DFT results

## AuAg₃In₂ in Pm, #6
PBEsol results
min. optical phonon freq. at Γ (imag. as negative): 53.10 1/cm
electron-phonon interaction constant lambda: 0.350
electron mean free path λ (300 K): 13.46 nm

## La₃YO in Pm3̄m, #221, external pressure of 2 GPa
HSE06 results
min. optical phonon freq. at Γ (imag. as negative): 93.93 1/cm

## MnNi7 in Fm-3m, -1.5% biaxial strain in the (001) plane
MEAM (force field) results
min. optical phonon freq. at Γ (imag. as negative): 151.8 1/cm

## Cs₃Au₃P₂ in R3̄m, #166, +1.5% [112̄0] uniaxial strain
PBEsol results
min. optical phonon freq. at Γ (imag. as negative): 32.59 1/cm

## alpha-KrF₂
HSE06+D3 results
min. optical phonon freq. at Γ (imag. as negative): 118.5 1/cm

## ZrAuZn in P6₃/mmc, #194
PBEsol results
min. optical phonon freq. at Γ (imag. as negative): 83.23 1/cm
basal-plane resistivity due to electron-phonon scattering at 300 K: 45.77 μΩ cm
ρph(300 K) along c: 11.72 μΩ cm
electron-phonon interaction constant lambda: 0.495
electron mean free path λ (300 K): 5.213 nm

## SrPdSb in P-6m2, +1% uniaxial strain along [1-100]
HSE06 results
min. optical phonon freq. at Γ (imag. as negative): 81.51 1/cm

## Ti₂Ir in I4/mcm, #140, in the Zr₂Ir lattice
r2SCAN results
min. optical phonon freq. at Γ (imag. as negative): 75.27 1/cm

## Sr2Ag in Pnnm, at 1 GPa
PBEsol results
min. optical phonon freq. at Γ (imag. as negative): 36.97 1/cm

## In₂ZrF₆ in P3̄m1, #164, (0001) plane strained biaxially by -3.6%
rVV10 results
min. optical phonon freq. at Γ (imag. as negative): 15.06 1/cm

## Na2GeN2 in I4/mmm, +1.5% biaxial strain in the (100) plane, other dimensions held
HSE06 results
min. optical phonon freq. at Γ (imag. as negative): 99.68 1/cm

## Cu₄As in I4/m, #87, under uniaxial strain of +2.4% in the [110] direction, other dimensions fixed
PET-OMAD-S (machine-learned potential) results
min. optical phonon freq. at Γ (imag. as negative): 100.7 1/cm